DFT results

## TiSiS₂ [Pmm2]
PBE+D3(BJ) results
frequency of the lowest Γ-point optical mode (negative values denote imaginary frequencies): 126.5 cm-1

## AlInP₂ [P3m1]
DFT-PBEsol results
frequency of the lowest Γ-point optical mode (negative values denote imaginary frequencies): 71.84 cm-1
orientationally averaged electronic relative permittivity ε_r,∞: 9.364

## CdMg3S2Te2 [Cmm2]
SevenNet-0 (machine-learned potential) results
frequency of the lowest Γ-point optical mode (negative values denote imaginary frequencies): 51.92 cm-1

## Si2CGe [P3m1], -3.6% uniaxial strain along [0001]
DFT-PBEsol results
frequency of the lowest Γ-point optical mode (negative values denote imaginary frequencies): 79.57 cm-1

## CuCaOS [Pmmm]
SevenNet-l3i5 (machine-learned potential) results
frequency of the lowest Γ-point optical mode (negative values denote imaginary frequencies): -162.6 cm-1

## LiCsTeO₄ [I-4]
DFT-PBE results
frequency of the lowest Γ-point optical mode (negative values denote imaginary frequencies): 61.52 cm-1
orientationally averaged electronic relative permittivity ε_r,∞: 2.603

## ZrSc₂BaO₆ [P4/mmm]
PET-OMat-S (machine-learned potential) results
frequency of the lowest Γ-point optical mode (negative values denote imaginary frequencies): -282.7 cm-1

## Fe₂Mn [P-3m1], (0001) in-plane biaxial strain of -4.5%, no out-of-plane cell relaxation
PET-OMat-S (machine-learned potential) results
frequency of the lowest Γ-point optical mode (negative values denote imaginary frequencies): 150.5 cm-1